DFT results

r²SCAN run on TmAgSe₂ [P2₁2₁2₁] finished: mass density = 7.48 g/cc, formation energy with respect to competing phases = 2 meV/atom [expt.: density = 7.35 g/cm³ (orthorhombic, AgErSe2 type, X-ray density)]
GGA-PBE run on KCaAl6Si2 [P4/mmm] finished: mass density = 2.16 g/cc, crystal binding energy relative to isolated atoms = 3.35 eV atom⁻¹, Fermi-level density of states = 0.19 per eV per atom
r²SCAN run on Dy₂ZrS₅ [Pnma] finished: mass density = 5.90 g/cc, formation energy with respect to competing phases = -10 meV/atom
r²SCAN run on BaSrTi₂O₆ (BST 50/50) [R3m] finished: mass density = 5.54 g/cc, formation energy with respect to competing phases = 9 meV/atom, crystal binding energy relative to isolated atoms = 6.43 eV atom⁻¹